Q: What does RPBE//rev-vdW-DF2 give for the MoSi₂(110) surface step CH₃NH₂(a) → CH₃NH(a) + H(a) (tetragonal phase, Mo/Si-terminated) (remark: not checked against measurements)?
A: The reaction energy (each species adsorbed separately) is 0.31 eV.